{"formula": "surface reaction RhH(ads) + H(ads) → Rh(ads) + H2(ads) on RhAl(110), Al/Rh-terminated", "xc": "harmonic transition-state theory on rev-vdW-DF2", "remark": "this method missed its lab check on barriers; only an estimate, as no saddle converged", "log10 of the forward rate coefficient in s⁻¹ per surface site at 200 °C, for unit coverages of the reactants": -1.8, "log10 of the forward rate coefficient in s⁻¹ per surface site at 300 °C, for unit coverages of the reactants": 0.7, "log10 of the forward rate coefficient in s⁻¹ per surface site at 400 °C, for unit coverages of the reactants": 2.4, "lg(k_rev/s⁻¹) at 300 °C, site-normalised, unit coverages": 4.9}
{"formula": "CH3C* -> CH2C* + H* on δ-Ni2Si(100) with Ni termination, in the b < a < c setting", "xc": "harmonic transition-state theory on rev-vdW-DF2", "remark": "this method missed its lab check on barriers", "base-10 logarithm of the forward reaction rate constant in s⁻¹ at 200 °C": 9.3, "base-10 logarithm of the forward reaction rate constant in s⁻¹ at 300 °C": 10.0, "base-10 logarithm of the forward reaction rate constant in s⁻¹ at 400 °C": 10.4, "lg(k_rev/s⁻¹) at 300 °C, site-normalised, unit coverages": 9.2}
{"formula": "CH3C(C)C(C)CH3* + O* → CH3C(C)C(C)CH2* + OH* step on the (10-11) surface of Ru", "xc": "harmonic transition-state theory on optB88-vdW//rev-vdW-DF2", "remark": "the same calculation in rev-vdW-DF2 missed its lab check on barriers", "log10 of the forward rate coefficient in s⁻¹ per surface site at 200 °C, for unit coverages of the reactants": 1.6, "log10 of the forward rate coefficient in s⁻¹ per surface site at 300 °C, for unit coverages of the reactants": 3.5, "log10 of the forward rate coefficient in s⁻¹ per surface site at 400 °C, for unit coverages of the reactants": 4.8, "lg(k_rev/s⁻¹) at 300 °C, site-normalised, unit coverages": 9.9}
{"formula": "the reaction CH3N(CH2)CH2* → CH3N(CH)CH2* + H* on Ni(111)", "xc": "harmonic transition-state theory on r²SCAN+rVV10//rev-vdW-DF2", "remark": "the same calculation in rev-vdW-DF2 missed its lab check on barriers", "base-10 logarithm of the forward reaction rate constant in s⁻¹ at 200 °C": 8.4, "base-10 logarithm of the forward reaction rate constant in s⁻¹ at 300 °C": 9.3, "base-10 logarithm of the forward reaction rate constant in s⁻¹ at 400 °C": 9.9, "lg(k_rev/s⁻¹) at 300 °C, site-normalised, unit coverages": 7.5}
{"formula": "*SiFI → *SiF + *I on CoSi2(111) (Si-terminated)", "xc": "harmonic transition-state theory on optB88-vdW//rev-vdW-DF2", "remark": "the same calculation in rev-vdW-DF2 missed its lab check on barriers", "base-10 logarithm of the forward reaction rate constant in s⁻¹ at 200 °C": 8.6, "base-10 logarithm of the forward reaction rate constant in s⁻¹ at 300 °C": 9.4, "base-10 logarithm of the forward reaction rate constant in s⁻¹ at 400 °C": 9.9, "lg(k_rev/s⁻¹) at 300 °C, site-normalised, unit coverages": 7.8}
{"formula": "CH3C(C)CH2* dissociation to CH3C(C)CH* + H* on the CoAl(110) surface exposing both Al and Co", "xc": "harmonic transition-state theory on r²SCAN+rVV10//rev-vdW-DF2", "remark": "the same calculation in rev-vdW-DF2 missed its lab check on barriers; the slab's lower magnetic state isn't used", "base-10 logarithm of the forward reaction rate constant in s⁻¹ at 200 °C": 5.9, "base-10 logarithm of the forward reaction rate constant in s⁻¹ at 300 °C": 7.1, "base-10 logarithm of the forward reaction rate constant in s⁻¹ at 400 °C": 8.0, "lg(k_rev/s⁻¹) at 300 °C, site-normalised, unit coverages": 5.2}
{"formula": "reaction NH* → H* + N* on Sc/Si-terminated ScSi(010) (axes c < a < b)", "xc": "harmonic transition-state theory on r²SCAN+rVV10//rev-vdW-DF2", "remark": "the same calculation in rev-vdW-DF2 missed its lab check on barriers; the program warned about an electronic state", "base-10 logarithm of the forward reaction rate constant in s⁻¹ at 200 °C": -0.1, "base-10 logarithm of the forward reaction rate constant in s⁻¹ at 300 °C": 2.3, "base-10 logarithm of the forward reaction rate constant in s⁻¹ at 400 °C": 3.9}
{"formula": "CN(ads) → C(ads) + N(ads) on Mo(111)", "xc": "harmonic transition-state theory on r²SCAN+rVV10//rev-vdW-DF2", "remark": "the same calculation in rev-vdW-DF2 missed its lab check on barriers", "base-10 logarithm of the forward reaction rate constant in s⁻¹ at 200 °C": 4.2, "base-10 logarithm of the forward reaction rate constant in s⁻¹ at 300 °C": 5.7, "base-10 logarithm of the forward reaction rate constant in s⁻¹ at 400 °C": 6.8, "lg(k_rev/s⁻¹) at 300 °C, site-normalised, unit coverages": 4.3}